{"formula": "Σ31 (651)[-111] symmetric tilt grain boundary in diamond-cubic Si", "xc": "r2SCAN meta-GGA", "remark": "not checked against measurements; may depend on the cell's size", "work of separation to the crystal's plain, relaxed faces [J/m²]": 2.82}
{"formula": "β-phase Si3N4(0001) covered by 6.0 OH and 6.0 NH per nm²", "case": "reaction O-H* + Hf(MeCp)2Me(OMe) → O-Hf(MeCp)2(OMe)* + CH4 (Hf(MeCp)2Me(OMe) = methoxo(methyl)bis(methylcyclopentadienyl)hafnium), surface cell area 1.50 nm², p = 10 Pa", "xc": "transition-state theory on rev-vdW-DF2//r2SCAN+rVV10", "remark": "not checked against measurements; the slab has a lower form; with estimated vibrations", "Arrhenius activation energy of desorption of the gaseous product (250 °C) [eV]": 0.13, "log10 of the rate constant of desorption of the gaseous product in s⁻¹ (250 °C)": 11.3}
{"formula": "unsupported 8-cation-layer ZrO2 (-101) slab cleaved from the monoclinic P21/c phase", "case": "each surface carrying 1 added H2O per 35 Å²", "xc": "one-shot HSE06 on r2SCAN+rVV10 orbitals and geometries", "remark": "this method missed its lab check; sensitive to the arrangement of H; the k-mesh can miss a band edge", "ionisation energy (from the bulk band edge, mean of both faces) [eV]": 7.72}
{"formula": "c-[C(CHCH)CCCHCH]* + O* → c-[C(CHC)CCCHCH]* + OH* on Ru(10-15)", "xc": "harmonic transition-state theory on rev-vdW-DF2", "remark": "this method missed its lab check on barriers", "log10 of the forward rate constant in s⁻¹ (200 °C, per site at unit coverages)": -0.5, "log10 of the forward rate constant in s⁻¹ (300 °C, per site at unit coverages)": 1.9, "log10 of the forward rate constant in s⁻¹ (400 °C, per site at unit coverages)": 3.6, "log10 of the backward rate constant in s⁻¹ (300 °C, per site at unit coverages)": 2.7}